- Ca₂H₅Ir (I4mm): DFT-PBEsol V/N 11.5 Å³/atom
- Al₂N₄ScY (P4/mmm): DFT-PBEsol V/N 11.0 Å³/atom